Computed values

rev-vdW-DF2 predicts that the surface step N2H4* + Br* → NH2NH* + HBr* on an Mo(110) slab carrying 5.3 preadsorbed Br atoms per nm² (1.12 nm² cell) (remark: this method missed its lab check on clean surfaces' barriers; the layer rearranges into a higher form than its reference, and a lower one may exist) has a reverse activation barrier from the separately adsorbed products of 0.72 eV.